Calculated properties

GGA-PBEsol gives CdHg6Se2Te5 [R3m, no. 160] a ΔEf of -0.2 eV atom⁻¹.

AM05 gives a neutral Al interstitial in YGa4AlN6 [Cm] (36-atom cell, from the pure elements) (remark: doubtful: it includes the strain energy of another functional's geometry) a formation energy E_f of 6.3 eV.

DFT-LDA gives a (11-20)-oriented surface of rhombohedral sodium niobium oxide [R3c, no. 161] (11.0 Å film) an ionization energy of 6.7 eV.

PBE+D3(BJ) predicts that a neutral Se vacancy (site 3 of 3) in a sheet of Ge2SSe3 (36-atom cell, from the pure elements) has a formation energy E_f of 0.0 eV.

Measurements on bulk SnO2 (rutile, P42/mnm) find a band gap of 3.5 eV. GLLB-SC gives a two-dimensional crystal of SnO2 (stannic oxide) [P63mc, no. 186] (2 layers) a theoretical lowest direct bandgap of 5.144 eV.

HSE06 hybrid DFT predicts that a two-dimensional crystal of YScCl6 [R3, no. 146] (2 layers) has a theoretical band gap of 5.7 eV.

In experiments on AlN (wurtzite, P63mc), the electron affinity is 1.9 eV (298 K). r²SCAN+D4 gives a (11-20)-oriented surface of wurtzite aluminum nitride [P63mc, no. 186] (9.4 Å film) an E_vac − E_CBM of 2.4 eV.

optB88-vdW predicts that a (010)-oriented surface of Nb2AsP [Imm2, no. 44] (5.1 Å film) has a work function of 4.7 eV.

GGA-PBEsol gives Pb2HfTiO6 [I4/m, no. 87] (remark: doubtful) a hole eff. mass (directional harmonic avg.) of 0.629 m0.

MACE-MPA-0 (machine-learned potential) gives Ag2CuSn [Pmn21] a modulus of rigidity (Hill average) of 17.67 GPa, a VRH Young's modulus of 49.12 GPa, a ν_VRH of 0.390, a longitudinal wave velocity of the polycrystalline aggregate of 3.244 km/s, a vt (polycrystal) of 1.379 km/s and an elastic Debye temperature θD of 177.8 K.

GGA-PBE predicts that a Se dopant on a N site (site 2 of 4) in TaNbN2 [Pmm2, no. 25] (1 in 12) has an electronic density of states near the Fermi level (within about 0.4 eV) of 0.117 states/eV per atom.

GGA-PBEsol predicts that a neutral Ga monovacancy in In3GaPAs3 [R3m, no. 160] (32-atom cell) has a theoretical gap between the highest occupied and lowest unoccupied levels of 0.000 eV.

HSE06@PBE gives the (010) surface of HfZrO4 [P21/m] (5.4 Å film) an E_vac − E_CBM of 2.2 eV.

As measured, bulk HgTe (zincblende, F-43m) has a band gap of 0.0 eV (298 K, zero-gap, direct). HSE06 hybrid DFT predicts that a (110)-oriented surface of HgTe (mercuric telluride) [F-43m, no. 216] (4.6 Å film) has a theoretical lowest direct bandgap of 1.991 eV.

rev-vdW-DF2 predicts that a (11-20)-oriented film of HfWC (about 8 Å thick, with Zr for the outermost Hf) has a work function of 3.6 eV.

rev-vdW-DF2 predicts that a two-dimensional crystal of BiVC2 [P3m1, no. 156] (1 layer) (remark: doubtful: it includes the strain energy of another functional's geometry) has a ΔEf of 0.8 eV atom⁻¹.

Measurements on La2O3 (C-form, Ia-3) find an optical gap of 5.6 eV (film, onset of strong absorption, UV absorption edge). HSE06@PBE gives a (0001)-oriented surface of A-type lanthanum(III) oxide (12.1 Å film) a theoretical lowest direct bandgap of 5.771 eV.

GGA-PBE predicts that a Sc dopant on a Ca site (site 1 of 2) in Ca3MnO4 [C2/m, no. 12] (under +0.5% of biaxial strain in the (010) plane ({110} on the underlying cubic axes), 8.33% Sc) has a total spin magnetic moment of the cell of 19 Bohr magnetons and a maximum atom-resolved spin moment of 4.318 Bohr magnetons.

GGA-PBEsol gives a (11-20)-oriented film of InN (indium(III) nitride) (about 7 Å thick, with Al for the outermost In) an E_vac − E_CBM of 4.5 eV.

r2SCAN meta-GGA gives a (100)-oriented film of ZrTiSi2 (about 10 Å thick (on the ordered crystal's own axes), with Nb for the outermost Zr) a work function of 4.0 eV.

DFT-LDA gives epsilon-Cu3Sn [Pmmn, no. 59] an electronic density of states near the Fermi level (within about 0.2 eV) of 0.266 states/eV per atom.

HSE06 hybrid DFT gives a Bi dopant on a Mn site in Rb2MnS2 [Ibam, no. 72] (1 in 6) (remark: not the ground state) a theoretical maximum gap around the Fermi energy of 1.275 eV, a theoretical gap between the highest occupied and lowest unoccupied levels of 1.275 eV, a total spin magnetic moment of the cell of 26 Bohr magnetons and a maximum atom-resolved spin moment of 4.315 Bohr magnetons.

GGA-PBE predicts that a Mn dopant on a Pt site (site 1 of 2) in Pt3Fe [P4/mmm, no. 123] (1 in 24) has an electronic density of states near the Fermi level (within about 0.4 eV) of 0.936 states/eV per atom, a spin polarization around the Fermi energy of 3.21 %, a total spin magnetic moment of the cell of 4.406 Bohr magnetons and a maximum atom-resolved spin moment of 3.566 Bohr magnetons.

PET-OMat-S (machine-learned potential) gives Si5C3Ge2 [Cm, no. 8] a ΔEf of 0.2 eV atom⁻¹.